DFT results

formula  symmetry  system  functional  remark  result
AuSn  P63/mmc  structure type NiAs, shear plane (10-10), shear direction [-12-10], other σ_ij = 0  DFT-r2SCAN  this method missed its lab check; in r2SCAN an instability sets in before the peak  ideal shear strength (first peak of the true stress) 3.24 GPa; ratio of the ideal strength to the shear modulus 0.200
MoP  P-6m2  structure type WC, shear plane (0001), shear direction [1-100], other σ_ij = 0  DFT-PBEsol  the same calculation in r2SCAN missed its lab check  ideal shear strength (first peak of the true stress) 23.0 GPa
Al2Au  Fm-3m  CaF2-type, under pure shear stress on (111) along [11-2]  DFT-PBEsol  the same calculation in r2SCAN missed its lab check; in r2SCAN an instability sets in before the peak  ideal shear strength (first peak of the true stress) 9.44 GPa
GeTe  R3m  polar rhombohedral structure, shear along [-12-10] on (10-11), other stresses fully relaxed  DFT-r2SCAN  this method missed its lab check; the functionals may not fail in the same way; the crystal gives way abruptly  ideal shear strength (first peak of the true stress) 2.04 GPa